1. α-cristobalite SiO2(101) with 4.9 single Si-OH groups per nm², etch step (*O)3SiF + H2O(g) → (*O)2SiF(OH) + *OH (H2O breaking the Si-O back bond), surface area of 1.63 nm² per cell: HSE06-D3(BJ)//r2SCAN+rVV10 (remark: r2SCAN+rVV10 missed its lab check on barriers; a higher saddle may lie on the way) activation barrier (from the adsorbed state) 1.79 eV, transition-state energy (relative to the separated reactants) 1.13 eV, reverse barrier 0.59 eV
2. clean GaP(110) surface, reaction Mg (adatom) + Ga (top layer) → Mg (top layer) + Ga (adatom) (an adatom's exchange into the top layer), A = 1.25 nm² per surface cell: rev-vdW-DF2//r2SCAN+rVV10 (remark: not checked against measurements) activation barrier 1.07 eV, reverse barrier (from an intermediate) 1.09 eV
3. AlN(0001) with 3/4 ML NH2 and 1/4 ML NH3 on the top-layer Al atoms, reaction N-H* + Mo(NtBu)2(NMe2)2 → N-Mo(NtBu)2(NMe2)* + HNMe2 (Mo(NtBu)2(NMe2)2 = bis(tert-butylimido)bis(dimethylamido)molybdenum), A = 1.00 nm² per cell: r2SCAN+rVV10 (remark: this method missed its lab check on barriers; a lower path may exist; crowded by its periodic images; the polar slab has an unscreened field) activation barrier (from the adsorbed state) 1.21 eV
4. pristine (100) surface of TiN, reaction pyrrole → NC4H4* + H* (by N-H scission, with the H going to the surface's N), A = 1.16 nm² per cell: r2SCAN+rVV10 (remark: this method missed its lab check on barriers) activation barrier (from the adsorbed state) 0.57 eV, transition-state energy (relative to the separated reactants) -0.23 eV
5. 4H-SiC(0001) that is otherwise covered with H, reaction SiCl2(g) + CH3* → CH2(SiHCl2)* (insertion in a surface bond) at a surface Si atom, adjacent Si-H group, surface supercell of 0.98 nm²: rev-vdW-DF2//r2SCAN+rVV10 (remark: not checked against measurements) activation barrier (from the adsorbed state) 1.98 eV, transition-state energy (relative to the separated reactants) 1.63 eV, reverse barrier 2.94 eV, overall barrier (largest rise from any state to a later one) 1.98 eV
6. adsorbate-free Si(001)-2×1 with one Sb atom on the nearest crystallographically similar top site not bonded to the site, reaction SiH3CH3(g) → SiH2CH3* + H* (dissociative adsorption) at the two atoms of one dimer (bare Si and bare Si), A = 2.36 nm² per surface cell: HSE06-D3(BJ)//r2SCAN+rVV10 (remark: r2SCAN+rVV10 missed its lab check on barriers) activation barrier (from the adsorbed state) 0.26 eV, transition-state energy (relative to the separated reactants) -0.40 eV, reverse barrier 2.14 eV
7. Si(001)-(2×1):H surface, apart from the reacting sites, reaction SnH4(g) → SnH3* + H* (dissociative adsorption) at the two atoms of one dimer (bare Ge and bare Ge), A = 2.36 nm² per surface cell: rev-vdW-DF2//r2SCAN+rVV10 (remark: r2SCAN+rVV10 missed its lab check on barriers) activation barrier (from the adsorbed state) 0.19 eV, transition-state energy (relative to the separated reactants) -0.23 eV, reverse barrier 1.64 eV
8. Si(111), with one H on each top Si atom, etch step (*Si)SiH2Cl + HF(g) → *SiH + SiH2ClF(g) (HF breaking the last Si-Si back bond), 1.15 nm² cell: rev-vdW-DF2//r2SCAN+rVV10 (remark: r2SCAN+rVV10 missed its lab check on barriers) activation barrier (from the adsorbed state) 1.48 eV, transition-state energy (relative to the separated reactants) 1.25 eV, reverse barrier (from the adsorbed products) 2.41 eV